First-principles data

formula	space group	theory	result
PbMgSn2Br8	P2/m	r²SCAN+rVV10	mean Bader basin volume (Pb) 25.5 Å³; mean Bader basin volume (Mg) 6.1 Å³; mean Bader basin volume (Sn) 23.5 Å³; mean Bader basin volume (Br) 38.6 Å³
Ba2TiTaS6	R-3m	r2SCAN	mean Bader basin volume (Ba) 26.4 Å³; mean Bader basin volume (Ti) 9.0 Å³; mean Bader basin volume (Ta) 11.9 Å³; mean Bader basin volume (S) 26.5 Å³
Cs6PbI8	R-3	r²SCAN+rVV10	mean Bader basin volume (Cs) 40.0 Å³; mean Bader basin volume (Pb) 27.1 Å³; mean Bader basin volume (I) 56.5 Å³
Y2PtGa3	Fmmm	r2SCAN	mean Bader basin volume (Y) 15.5 Å³; mean Bader basin volume (Pt) 27.8 Å³; mean Bader basin volume (Ga) 20.8 Å³